Calculated properties

Formula & System & Functional & Remark & Result \\
\hline
gas-phase dissociation TaCl4(NEtMe)⁻ → TaCl4⁻ + NEtMe & - & ωB97M-V//ωB97X-D3(BJ) & not checked against measurements; a ground state's spin is unsure & dissociation energy at 0 K 3.36 eV \\
H_i in the Ru(0001)-electrode/amorphous SiO$_{2}$/Ru(0001)-electrode stack with 1.1 nm⁻² of excess O & 9.7 Å from the electrode's outer plane at interface 1, in the amorphous SiO2, 10.5×10¹³ per cm² & HSE06 & one site in one model; includes a false magnetism of the electrode & charge state at the electrode's Fermi level 1 e; number of Bader electrons that the electrode gains from the defect 0.56; length of the H atom's shortest bond, to O 1.02 Å; Bader charge of the H atom 0.68 e \\